| compound | space group | case | experiment | method | remark | average electron effective mass [m_e] |
|---|---|---|---|---|---|---|
| Pb2BiNbO6 | #38 | - | - | AM05 | doubtful | 0.63 |
| In2GaAlP4 | #160 | ε_[11-20] = -2.4%, uniaxial | - | GGA-PBE | - | 0.10 |
| MgCd2Zn3O6 | P3m1 | - | - | GGA-PBE | doubtful: the gap is so narrow that the bands may be inverted | 0.13 |
| ZnIn2S2Se2 | Cmm2 | - | - | GGA-PBE | - | 0.14 |
| Ba2ZrSnO6 | #225 | shear strain of +2.4% between the [001] and [110] directions | - | r²SCAN | doubtful | 0.46 |
| ordered WSe1.5Te0.5 | #156 | ε_biax = +0.5% in the (0001) plane | - | rev-vdW-DF2 | doubtful | 0.49 |
| Cu2InGaO4 | C2/m | - | - | DFT-LDA | - | 0.45 |
| Ba3HfTi2O9 | #123 | - | - | PBEsol+U | - | 0.69 |
| ZrGeSi2O8 | #143 | under 2 GPa pressure | - | GLLB-SC | - | 0.75 |
| lutetium niobate | #115 | - | - | r²SCAN | doubtful | 0.67 |
| InSbSe3 | #160 | ε_biax = +0.75% in the (0001) plane | - | rVV10 | - | 0.28 |
| MgHgZnTe3 | #44 | ε_[010] = +2%, uniaxial | - | DFT-LDA | - | 0.06 |
| WMoSe3Te | #156 | ε_[11-20] = -0.75%, uniaxial | - | DFT-LDA | doubtful | 0.52 |
| ordered Ga0.125Al0.875P | #6 | ε_[010] = -2%, uniaxial | - | GGA-PBEsol | - | 0.32 |
| PbSrZr2O6 | Fm-3m | - | - | GGA-PBEsol | - | 0.37 |
| γ-HMnO2 | - | shear strain of +1.5% between the [100] and [010] directions | - | r²SCAN | - | 1.55 |
| Mg2P2O7 | C2/m | on the lattice of Mg2As2O7 | - | r²SCAN | - | 0.45 |
| Sc2SeTe2 | - | sheet, uniaxial strain of +1% in the sheet plane, transverse to the shortest primitive vector | - | optB88-vdW | doubtful | 0.56 |
| TiO2-II | Pbcn | -3% uniaxial strain along [010], other dimensions held | unstrained TiO2 (anatase, I41/amd): electron mass 1 m_e (smallest effective mass, slightly oxygen-deficient) | GGA-PBE | doubtful | 2.05 |
| PtZnO2 | #129 | ε_biax = -2.25% in the (001) plane | - | SCAN | - | 0.50 |
| ordered Mg0.25Zn0.75O | #38 | - | - | GGA-PBE | - | 0.22 |
| Cs6CuAgO2 | #187 | ε_biax = -0.5% in the (0001) plane | - | GGA-PBEsol | - | 0.54 |
| WMo3S3Se5 | #156 | - | - | GFN1-xTB (tight binding) | doubtful | 1.13 |
| GeSb2Se2Te2 | - | sheet, biaxially strained in plane by +0.75% | - | TPSS | - | 0.13 |
| SnMoTeO8 | #156 | - | - | GGA-PBE | - | 0.50 |
| yttrium orthoaluminate | #148 | - | - | DFT-LDA | doubtful | 2.00 |
| cubic AlBiO3 | - | under 2.5 GPa pressure | - | AM05 | - | 0.19 |
| Sc2InGaO6 | R3 | +3% uniaxial strain along [1-100] | - | r²SCAN | - | 0.44 |
| ordered Mg0.5Zn0.5O | #166 | ε_biax = -1% in the (0001) plane | - | WC | - | 0.26 |
| silver plumbite | #15 | ε_biax = -3% in the (001) plane | - | r²SCAN | - | 0.48 |
| molybdenum disulphide | #160 | same cell size and shape as MoSe2 | MoS2 (P63/mmc): electron mass 0.85 m_e (approximate, electron-doped surface layer, density of order 1e13 cm-2, ARPES) | DFT-LDA | - | 0.57 |
| ordered Cd0.5Zn0.5I2 | - | sheet | - | GGA-PBE | doubtful | 0.54 |